Crystal; Space group; Case; Functional; Remark; Result
Ni3C; R-3c; O substituting for C, 1 in 8; DFT-LDA; doubtful: it includes the strain energy of another functional's geometry; energy of substitution -1.16 eV
orthorhombic TiPdP (001); Pnma, orthorhombic; 14.6 Å thick film; r2SCAN meta-GGA; -; work function φ 3.88 eV